Crystal & Space group & Theory & ħω_p [eV] & RMS Fermi velocity [×10⁵ m/s] & Resistivity–mean free path product (ρλ) [×10⁻¹⁶ Ω m²] & min. plasma freq. [eV] & Maximum plasma energy ħω_p [eV] & Electrical resistivity times electron mean free path (ρ·λ) for transport along the best axis [×10⁻¹⁶ Ω m²] \\
\hline
LaMgIn2 & P4/mmm & r²SCAN & 4.54 & 7.73 & 19.1 & 4.42 & 4.60 & 18.8 \\
Yb2AmNbO6 & Pc & r²SCAN & 0.18 & 0.16 & 279 & 0.14 & 0.23 & 177 \\
ZrCu6Ga6 & Immm & r²SCAN & 5.00 & 7.82 & 16.3 & 4.85 & 5.23 & 15.1 \\
MnPd12Ag3 & P4/mmm & r²SCAN & 5.44 & 4.32 & 9.32 & 5.30 & 5.51 & 9.16 \\
V3S2 & I4/mmm & r²SCAN+rVV10 & 3.24 & 3.13 & 15.8 & 1.13 & 3.88 & 11.1 \\
Ni4Pt5 & I4/mmm & r²SCAN & 5.67 & 3.68 & 7.24 & 5.45 & 5.77 & 7.23 \\
CaAu3Ga2 & C2/m & r²SCAN & 3.81 & 5.97 & 21.4 & 2.96 & 4.58 & 14.8 \\
Sr2Rh2Zn3 & C2/m & r²SCAN & 3.83 & 5.27 & 18.5 & 2.89 & 4.46 & 14.9 \\
BaAgGa2Sn & Imm2 & r²SCAN & 4.58 & 7.13 & 17.8 & 3.57 & 5.36 & 13.3 \\
AlGe & Imm2 & r²SCAN & 5.64 & 11.6 & 20.5 & 1.84 & 9.13 & 8.80 \\
Ti5Ir3 & P4/mmm & r²SCAN & 3.01 & 3.09 & 18.5 & 1.90 & 3.43 & 14.6 \\
Y5Si3H & P63/mcm & r²SCAN & 2.15 & 2.86 & 32.2 & 1.80 & 2.71 & 21.3 \\